DFT results

We ran GGA-PBEsol on interstitial O at the Σ5 (310)[001] symmetric tilt grain boundary in fluorite NiSi2 (one solute atom per 0.92 nm²) (remark: not checked against measurements) and found that its segregation energy from an interstitial site in bulk NiSi2 (negative if bound) (most stable site) is -1.59 eV.
When interstitial H at the metastable form of the coincidence interface of Si-terminated NiSi2(111) with O-terminated α-quartz SiO2(0001) (solute coverage 1 atom per 0.88 nm², 7:4 coincidence cell, 19.1° rotation, SiO₂ strained 2.4% and 2.4%) is calculated with r²SCAN (remark: not checked against measurements; an idealized interface, with no sites tried inside the SiO2; the partner has distorted; the clean interface may be only metastable), the segregation energy from an interstitial site in bulk NiSi2 (negative if bound) (most stable site) is -2.04 eV.
We ran RPBE on interstitial N at the coincidence interface of Si-terminated NiSi2(111) with Ti-terminated TiN(111) (solute coverage 1 atom per 0.88 nm², 7:12 coincidence cell, 10.9° rotation, TiN strained -2.8% and -2.8%) (remark: not checked against measurements; an idealized interface, with no sites tried inside the TiN) and found that its segregation energy from an interstitial site in bulk NiSi2 (negative if bound) (most stable site) is -2.06 eV.
We ran GGA-PBEsol on oxygen incorporated interstitially at the coincidence phase boundary between (111)-oriented NiSi₂ and (111)-oriented cubic (3C) SiC with each terminated by Si (solute coverage 1 atom per 1.13 nm², 9:13 coincidence cell, 13.9° rotation, SiC strained 2.9% and 2.9%) (remark: not checked against measurements; an idealized interface, with no sites tried inside the SiC) and found that its segregation energy from an interstitial site in bulk NiSi2 (negative if bound) (most stable site) is -2.02 eV.